At the r2SCAN level, NiAl (CsCl prototype), Σ3 (112)[1-10] symmetric tilt grain boundary, Si on Al site (most energetically favourable site, 1 impurity atom per 0.80 nm²) shows a distance from the Si solute to the nearest Ni atom of 2.34 Å, a distance from the Si solute to the nearest Al atom of 2.60 Å, a Bader charge of solute Si of -0.05 e and a Voronoi volume of the Si solute of 11.3 Å^3.

According to PBEsol on r2SCAN+rVV10 geometries, a metal-ferroelectric-metal stack of (001)-oriented P4mm KNbO<sub>3</sub> and Ir(001) electrodes at zero bias (17 cation planes thick, ending in NbO2, fcc Ir strained to fit the film, abrupt single-domain model) (remark: the same calculation in HSE06 missed its lab check; sensitive to the k-mesh; carriers spilled into the film in r2SCAN+rVV10, so barriers and fields reflect a pinned band edge, not the interface) has a conduction-band offset from the electrode Fermi level (P away from the interface) of 0.12 eV, a conduction-band offset from the electrode Fermi level (P toward the interface) of -0.53 eV, an E<sub>F</sub> − E<sub>V</sub> at the interface that the polarisation points away from of 1.42 eV and a p-type Schottky barrier with polarisation pointing towards the interface of 2.07 eV.

At the B2GP-PLYP-D3(BJ)//ωB97X-D3(BJ) level, the gas-phase dissociative electron attachment e⁻ + In(EtCp)Me → InMe⁻ + EtCp (remark: not checked against measurements) shows a thermochemical threshold at 0 K of 1.12 eV.

According to ωB97M-V//ωB97X-D3(BJ), gaseous LaCl2 (name: lanthanum dichloride) has a vertical IP of 5.95 eV.

At the scalar-relativistic PBE0 level, a pair of neutral Rb and Ta atoms in vacuum (state: lowest found, energy reference: free atoms) (remark: not checked against measurements) shows a pair potential V(r) at r = 0.35 Å of 9172.0 eV, a pair potential V(r) at r = 0.4 Å of 6278.4 eV, a pair potential V(r) at r = 0.45 Å of 4430.7 eV, a pair potential V(r) at r = 0.5 Å of 3169.5 eV, a pair potential V(r) at r = 0.6 Å of 1658.2 eV and a pair potential V(r) at r = 0.7 Å of 935.3 eV.

At the LAK ΔSCF on r2SCAN geometries level, an O atom (of a hydroxyl; neighbours Zn at 2.00 Å (which has 4 O), Zn at 2.04 Å (4 O), In at 2.39 Å (6 O); H at 0.967 Å; 0.97 Å from the defect) at an O vacancy holding two H (charge +2; as one H on metal and a hydroxyl; the missing O was bonded to 2 In and 2 Zn; nearest metals In at 2.0 Å, Zn at 2.5 Å, In at 2.8 Å, Zn at 3.1 Å and Zn at 3.5 Å) in amorphous In-Ga-Zn oxide (In:Ga:Zn = 1:1:2) (remark: a learned potential made the glass; without the cell's charged background, about 0.2 eV higher per unit of positive charge) shows an O 1s core-level shift (CLS) from the mean O binding energy in the pristine film of 2.14 eV.

According to CCSD(T)//PBE0-D3(BJ), the gas-phase reaction TaF4(NiPr2) → TaHF4 + iPrN=CMe2 (remark: not checked against measurements; the saddle lies below the separated products) has a single-step barrier height in enthalpy at 298 K of 171.7 kJ mol⁻¹.

According to LDA on r2SCAN geometries, the (111) ESF in CdS (cadmium sulfide) (F-43m) (remark: not checked against measurements) has a fault energy per unit area of -4.6 mJ/m².

At the BEEF-vdW on rescaled rev-vdW-DF2 geometries level, a single Ge-for-W substitution 3.1 Å under the terminating Si plane of tetragonal WSi<sub>2</sub>(112) (remark: the same calculation in rev-vdW-DF2 missed its lab check on pure metals; metastable, as a structure with a displaced host atom lies lower) shows a Ge_W defect formation energy with chemical potentials from solid Ge and solid W of 3.47 eV and an energy of segregation from the corresponding site 5.1 Å deep to this site (negative if favorable) of -0.64 eV.

At the r2SCAN+rVV10 level, fluorinated MgO(111), with 13.1 bridging F per nm², after replacing 4.4 O per nm² by 2 F each (0.92 nm² cell) (remark: a rebuilt layer, which a real surface needn't reach) shows a vacuum potential energy step change from the unmodified surface, relative to the deep-slab potential of 0.24 eV.

At the rev-vdW-DF2//r2SCAN+rVV10 level, an initially bare In<sub>2</sub>O<sub>3</sub>(111) slab in the bixbyite structure with 5.1 O/nm² removed and 2 Br added in place of each (1.78 nm^2 surface supercell) (remark: a rebuilt layer, which a real surface needn't reach) shows a vacuum potential energy step change from the unmodified surface, relative to the deep-slab potential of 1.52 eV.

At the HSE06 on r2SCAN geometries level, an H atom (neighbours Zn at 1.74 Å (which has 4 O), Zn at 1.83 Å (4 O), Zn at 1.87 Å (4 O); nearest O at 2.28 and 2.35 Å) at interstitial H (charge 0; as H on metal; nearest metals Zn at 1.7 Å, Zn at 1.8 Å, Zn at 1.9 Å, Zn at 2.8 Å and Zn at 3.5 Å) in amorphous Ga-Zn oxide (Ga:Zn = 1:2) (remark: a learned potential made the glass; the structure isn't a minimum in HSE06; this form is never the stable one in HSE06) shows a ¹H isotropic hyperfine parameter a of 693 MHz, a smallest-magnitude eigenvalue of the ¹H hyperfine matrix of 691 MHz, a ¹H hyperfine coupling tensor principal component (intermediate in magnitude) of 693 MHz and a principal ¹H hyperfine coupling constant of greatest magnitude of 696 MHz.

At the r2SCAN + Boltzmann transport with a constant mean free path level, WAlB MAB phase (r2SCAN-optimized geometry with lattice parameters c < a < b) (remark: this method missed its lab check; so anisotropic that a polycrystal's value can lie far from the mean) shows an apparent charge-carrier density from the modulus of the mean Hall constant at 295 K of 0.698 ×10²² cm⁻³ and a μ<sub>Hall</sub>/ℓ (T = 295 K, MFP ℓ in nm) of 3.91 cm²/(V s).

At the harmonic transition-state theory on rev-vdW-DF2 level, the reaction RuO(Me-amd)* → RuO* + Me-amd* on Ru(0001) (Me-amd: N,N'-dimethylacetamidinate) (remark: this method missed its lab check on barriers) shows a 200 °C forward rate constant, log10(k/s⁻¹) of 8.4, a 300 °C forward rate constant, log10(k/s⁻¹) of 9.4, a 400 °C forward rate constant, log10(k/s⁻¹) of 10.1 and a log10 k<sub>b</sub> (s⁻¹ per site, unit coverages) at 300 °C of 8.6.

At the scalar-relativistic r2SCAN level, an isolated pair of neutral Ir and Pt atoms (lowest electronic state found, the interaction energy over the bare nuclei's repulsion) (remark: not checked against measurements; lacks spin-orbit coupling, which matters here) shows a screening function of the repulsive pair potential at 1.1 Å of 0.00246, a screening function of the repulsive pair potential at 1.2 Å of 0.00165, a screening function of the repulsive pair potential at 1.3 Å of 0.00110, a screening function of the repulsive pair potential at 1.4 Å of 0.000713, a screening function of the repulsive pair potential at 1.5 Å of 0.000445 and a screening function of the repulsive pair potential at 1.6 Å of 0.000258.

According to HSE06, an oxygen interstitial in alpha-Al<sub>2</sub>O<sub>3</sub> (R-3c) (net spin moment: 2 μB for charge +2, 1 μB for charge +1) (remark: the same atoms are lower as another defect; the spin is unsure; such energies were too low in their lab check) has a vertical optical emission energy, conduction band to defect, charge +2 before capture of 6.42 eV and a vertical photoionisation energy for hole release from charge state +2 of 1.70 eV.

According to r2SCAN, a Ga atom (with a share of the trapped electrons; neighbours O at 1.85, 1.85 and 1.97 Å; nearest metal In at 2.77 Å; 5.24 Å from the defect) at interstitial H (charge -1; as a hydroxyl; nearest metals Ga at 2.4 Å, Zn at 2.6 Å, Ga at 2.6 Å, Ga at 2.6 Å and In at 2.9 Å) in amorphous indium gallium zinc oxide with an atomic ratio of In:Ga:Zn = 2:1:1 (remark: such values missed their lab check; a learned potential made the glass; the structure isn't a minimum in HSE06; metals trap two of the electrons, and in HSE06 such forms are almost never as stable as charge +1; includes a lasting rearrangement of the glass) has a gallium-71 quadrupolar coupling C_Q of 16.5 MHz and an EFG tensor asymmetry of 0.70.

At the ωB97M-V//r2SCAN+rVV10 with a CCSD(T) cluster correction level, the reaction SiH2(g) → SiH2* (addition to dangling bonds; the Si atom bridges the two sites) at the two atoms of one dimer (bare Ge and bare Ge) on otherwise Cl-covered Si(001)-2×1 (2.36 nm² cell) (remark: not checked against measurements; a structure isn't fully relaxed) shows a reaction energy relative to the separated reactants of -3.38 eV.

At the ωB97M-V//ωB97X-D3(BJ) level, gaseous GaCl3(py) (name: trichloro(pyridine)gallium) shows an energy of the optimised cation relative to the vertically ionised molecule of -0.94 eV and a negative-ion energy change on relaxing from the neutral's geometry of -0.40 eV.

According to PBE0-D3(BJ), gaseous MgCl(OiPr) has a Mg-Cl bond distance, center to ligand of 2.176 Å, a Mg-O bond distance, center to ligand of 1.752 Å, an IAO atomic charge at the Mg centre of 1.68 e and a QTAIM charge on the central Mg of 1.73 e.

According to ωB97M-V//ωB97X-D3(BJ), gaseous TiCl2(NH3)⁻ (anion of: amminedichlorotitanium) (remark: a ground state's spin is unsure; spin-contaminated) has a lowest-energy spin multiplicity of 2.

At the ωB97M-V//ωB97X-D3(BJ) level, gaseous AlMePh (name: methyl(phenyl)aluminium) shows an Al 3p weight in the excess-electron MO of the relaxed anion of 40 %, an Al 3s weight in the excess-electron MO of the relaxed anion of 35 %, a C 2p weight in the excess-electron MO of the relaxed anion of 10 %, a C 2s weight in the excess-electron MO of the relaxed anion of 4 %, a H 1s weight in the excess-electron MO of the relaxed anion of 4 % and a share of the attached electron's orbital in the relaxed anion not accounted for by the isolated atoms' occupied shells of 7 %.

At the r2SCAN level, an O atom (bonded to 1 Ga and 3 Zn; 3.32 Å from the defect) at interstitial H (charge +1; as a hydroxyl; nearest metals Zn at 2.4 Å, In at 2.7 Å, Zn at 2.9 Å, Ga at 3.0 Å and Zn at 3.0 Å) in InGaZnO<sub>4</sub> quenched into the amorphous state at 3 K ps⁻¹ (remark: not checked against measurements; a learned potential made the glass; includes a lasting rearrangement of the glass; without the cell's charged background, about 0.2 eV higher per unit of positive charge; with the core hole its sign may differ) shows an O 1s binding energy shift in the initial-state approximation, relative to the O mean in the pristine film of 0.23 eV and an initial-state O 1s core-level binding energy shift relative to the same atom in the defect-free structure of -0.03 eV.

At the PBEsol on HSE06 geometries level, a magnesium-for-silicon substitution next to a missing oxygen atom in quartz (SiO<sub>2</sub>) (P3<sub>2</sub>21) (charge -1, spin 1/2, about C1 symmetry, nucleus: O with 1 Si at 1.56 Å and 1 Mg at 1.85 Å, 3.99 Å from the atom with the most spin) shows a ¹⁷O hyperfine coupling (A<sub>xx</sub> + A<sub>yy</sub> + A<sub>zz</sub>)/3 of -7.24 MHz, an anisotropic ¹⁷O hyperfine coupling constant b (A∥ = a + 2b) of -1.51 MHz, a C<sub>Q</sub>(¹⁷O) of -2.58 MHz and a Voronoi spin population of the atom of 0.013 electrons.

At the r2SCAN+rVV10 level, the etch step (*Ge)2GeCl2 + HCl(g) → (*Ge)GeCl3 + *GeH (HCl breaking the Ge-Ge back bond; once the site has reacted with 1 Cl2) on Ge(100)-(2×1), with one Cl on each dimer atom (1.28 nm² cell) (remark: not checked against measurements; includes the strain of a crowded layer) shows a pre-reaction adsorption energy, negative for a bound state of -0.15 eV and a reaction energy from the separated reactants to the product of -0.58 eV.

According to r2SCAN+rVV10, the reaction Si-N + H2 → Si-H + H-N of one molecule with one Si-N bond in a-SiOCN (11 at.% H, Si<sub>40</sub>O<sub>40</sub>N<sub>18</sub>C<sub>10</sub>H<sub>14</sub> supercell) (at one 1.74 Å bond picked for a low transition state, with the attacked Si bonded to 1 O, 1 N and 2 C, and the leaving N to 1 H and 2 Si at angles of 113° and 121° to the bond, with the molecule beside it, before it reacts) (remark: the glass is a bond-switching model) has a partial charge of the attacked silicon from Bader analysis of 2.99 e, an AIM charge on the departing nitrogen atom of -1.97 e, a Bader charge of the molecule-derived attacking H of 0.00 e and a transferred-H Bader charge of 0.00 e.

At the B3LYP-D4/C-PCM with no outer waters level, CH<sub>3</sub>S⁻ dissolved in water (singlet; ligand, in any protonation state: methanethiolate) shows a max. harmonic vib. freq. of 3065 cm-1.

According to rev-vdW-DF2, C2H4 adsorbed on Al/Sc-terminated Al3Sc(111) precovered with 13.8 N per nm² (1.16 nm² cell) (remark: this method missed its lab check on clean surfaces; the surface itself rearranges; the layer rearranges into a lower form than its reference; the layer is metastable) has an adsorption energy E<sub>ads</sub> (negative = bound) of -1.53 eV and a ΔE<sub>ads</sub> relative to the clean surface (positive = weaker adsorption) of -0.54 eV.

According to PBE0-D3(BJ), the gas-phase reaction InCl2(acac) → InCl(acac) + Cl (acac: acetylacetonato) (remark: not checked against measurements) has a BDE_298 of 383.2 kJ mol⁻¹ and a molar reaction entropy Δ_rS_m at 298 K and 1 bar of 143 J/(mol K).

At the ωB97M-V//PBE0-D3(BJ) level, the gas-phase reaction Ir(iPr-fmd)3 → Ir(iPr-fmd)2 + iPr-fmd (iPr-fmd: N,N'-diisopropylformamidinato) (remark: not checked against measurements) shows a BDE_298 of 293.0 kJ mol⁻¹, a ΔG (298 K, 1 bar) of 217 kJ mol⁻¹, a ΔG (500 K, 1 bar) of 164 kJ mol⁻¹ and a ΔG (700 K, 1 bar) of 112 kJ mol⁻¹.

At the transition-state theory on ωB97M(2)//PBE0-D3(BJ) level, the gas-phase reaction AsH2(tBu) + HF → AsH(tBu)F + H2 (remark: not checked against measurements; the barrier from the reactants' complex may be much higher) shows a log10 of the pseudo-first-order rate constant in s⁻¹ at 100 Pa of co-reactant and 200 °C of -19.8, a log10 of the pseudo-first-order rate constant in s⁻¹ at 100 Pa of co-reactant and 300 °C of -15.8 and a log10 of the pseudo-first-order rate constant in s⁻¹ at 100 Pa of co-reactant and 400 °C of -13.0.

According to r2SCAN + transition-state theory with r2SCAN vibrations, Al<sub>3</sub>Ni intermetallic (Pnma) (stoichiometric composition) (remark: this method missed its lab check on diffusion in compounds; leaves out a mechanism that could be faster; a lower path may exist) has an Arrhenius activation energy of the a-axis net-transport diffusion coefficient (not the tracer one) of Al at 300 °C of 2.13 eV, a base-10 logarithm of the net-transport diffusion coefficient of aluminum along [100], as distinct from its tracer value, in cm²/s at 100 °C of -30.0, a base-10 logarithm of the net-transport diffusion coefficient of aluminum along [100], as distinct from its tracer value, in cm²/s at 300 °C of -19.9, a base-10 logarithm of the net-transport diffusion coefficient of aluminum along [100], as distinct from its tracer value, in cm²/s at 400 °C of -17.1, an Arrhenius prefactor of the a-axis net-transport (non-tracer) diffusivity of Al of 0.07 cm²/s and a V<sub>a</sub> of D_Al parallel to the a-axis (net-transport diffusivity, not tracer) of 1.06 atomic volumes.